Computed values

DFT (PBEsol) run on LiTaCoAl (space group F-43m) finished: mean atomic volume = 12.7 Å^3/atom
DFT (PBEsol) run on Y5Te (space group P4/mmm) finished: incompressibility = 48 GPa
PET-OMat-S (machine-learned potential) run on (001)-oriented Mn3Co2 surface (space group C2/m), film 11.6 angstroms in thickness finished: surface energy = 2.87 J m-2
MACE-MPA-0 (machine-learned potential) run on HfZrCTe (space group P-3m1) finished: incompressibility = 157 GPa
DFT (PBEsol) run on (110)-oriented TaNbCrRu surface (space group P4mm), film 4.4 angstroms in thickness finished: electron work function = 4.47 eV
DFT (r2SCAN) run on Ti4MnIr (space group P4/mmm) finished: magnetic moment per atom = 0.18 μB per atom
hybrid DFT (HSE06) run on Ti3V2C5, (010) film, about 8 Å thick, with Zr for the outermost Ti finished: density of states within about 0.2 eV of the Fermi energy = 0.169 states/eV per atom
hybrid DFT (HSE06) run on Pb4SnS4Se (space group Cm), (010) surface, 8.4 Å film finished: electron affinity = 3.07 eV
DFT (PBEsol) run on CdZn2HgS3Se (space group P1) finished: crystallographic density D_x = 5.627 g/cm3, average nearest-neighbor distance = 2.393 Å, lattice parameter a = 7.684 Å, b = 7.732 Å, cell length c = 7.992 Å, mean nearest-neighbour (NN) distance of zinc for a coordination number of 4 = 2.379 Å
DFT (PBEsol) run on BeLa3AlS7 (space group P63), Sn substituting for Al, 1 in 4 finished: total spin moment per cell = 0.978 μ_B, largest on-site spin moment = 0.204 μ_B
DFT (PBEsol) run on Ti8C5 (space group R-3m), Cl_C defect (site 2 of 3), doped with 5% chlorine finished: density of states within about 0.4 eV of the Fermi energy = 0.482 states/eV per atom
N12 run on In6AlSb7 (space group I-4m2) finished: computed energy of the lowest unoccupied state relative to the highest occupied state = 0.000 eV
DFT (PBEsol) run on Zr6Fe7 (space group R-3m), (10-11) surface, 4.2 Å film finished: density of states within about 0.2 eV of the Fermi energy = 1.368 states/eV per atom, spin polarization near the Fermi level = -16.01 %, largest on-site spin moment = 2.292 μ_B
hybrid DFT (HSE06) run on (101)-oriented Rb2PoCl6 surface (space group I4/m), film 17.9 angstroms in thickness finished: computed smallest valence-to-conduction band gap at the same k-point = 4.429 eV
HISS run on (110)-oriented Mg3Gd2Ni2 surface (space group Cmmm), film 11.4 angstroms in thickness (remark: doubtful: it includes the strain energy of another functional's geometry) finished: surface energy = 1.06 J m-2
hybrid DFT (HSE06) run on NbRu4CuAl4 (space group Amm2) finished: density of states within about 0.2 eV of the Fermi energy = 0.193 states/eV per atom
MACE-MPA-0 (machine-learned potential) run on Bi2S2Se, V_Bi⁰ defect in a sheet, vs. pure elements, 35 atoms/cell finished: E_f = 2.68 eV
hybrid DFT (HSE06) run on Y4ZnAl3 (space group P4/mmm), (110) surface, 5.0 Å film (remark: doubtful: it includes the strain energy of another functional's geometry) finished: surface energy = 1.12 J m-2
hybrid DFT (HSE06) run on Hf6GaSb2 (space group P-62m), (10-10) surface, 19.4 Å film finished: density of states within about 0.2 eV of the Fermi energy = 0.476 states/eV per atom
Stillinger-Weber (force field) run on (010)-oriented CdZnSSe surface (space group Pm), film 10.1 angstroms in thickness finished: surface energy = 0.90 J m-2
PBEsol+DMFT run on LaCrCl5F (space group I4mm) finished: largest paramagnetic-state d-shell local moment at long times = 3.006 μ_B, largest instantaneous d-shell moment m_inst = 3.153 μ_B
DFT (LDA) run on Pt3Pd2Zn4 (space group P-3m1) finished: density of states within about 0.2 eV of the Fermi energy = 0.278 states/eV per atom
v2-sregTM run on Pd2Al (space group Pnma), Li substituting for Al, 1 in 8 finished: density of states within about 0.4 eV of the Fermi energy = 0.351 states/eV per atom
DFT (PBEsol) run on In4Sn3O12 (space group P1) finished: mean atomic volume = 12.2 Å^3/atom
r2SCAN+SOC run on Rh7Ga (space group Fm-3m), Si_Ga defect, 1 out of 4 finished: ΔE_sub = -0.21 eV
rev-vdW-DF2 run on HfSeTe (space group P-3m1), two-dimensional (2D) nanosheet, number of layers: 1 (remark: doubtful) finished: electron work function = 4.88 eV
DFT (PBEsol) run on TaWN (space group P3m1), neutral N vacancy, 27-atom cell, from the pure elements (remark: doubtful) finished: E_f = 0.38 eV
GAM run on lanthanum vanadate (space group P2_1/c), Hf_V defect, 1 out of 4 finished: total spin moment per cell = 0.999 μ_B, largest on-site spin moment = 0.504 μ_B
DFT (r2SCAN) run on clinopyroxene CaFeGe2O6 finished: mean atomic volume = 12.0 Å^3/atom
r2SCAN+SOC run on Ba2Pt4Ga3Sn (space group P-4m2), V_Pt⁰ defect (site 1 of 3), calculated in a cell of 30 atoms finished: density of states within about 0.4 eV of the Fermi energy = 0.477 states/eV per atom
DFT (r2SCAN) run on HfCu2Al (space group P6_3/mmc), Cu_i⁰ defect, vs. pure elements, 32 atoms/cell finished: E_f = 0.27 eV
DFT (r2SCAN) run on Ba4Pt8AsP3 (space group C222) finished: ΔE_f = -1.02 eV atom⁻¹